First-principles data

1. SiH₂OCH(CH₃)₂(ads) → CH₃CH(CH₃)O(ads) + SiH₂(ads) on C54-phase TiSi₂(111) with Si termination: RPBE//rev-vdW-DF2 (remark: not checked against measurements) ΔrE for separately adsorbed species 0.28 eV
2. the gas-phase addition MoOF4 + BCl3 → Mo(BCl2O)ClF4: r2SCAN-D4//ωB97X-D3(BJ) (remark: not checked against measurements) enthalpy change at 298 K from the separated reactants to the singlet activated complex of step 2 of 2 17.4 kJ/mol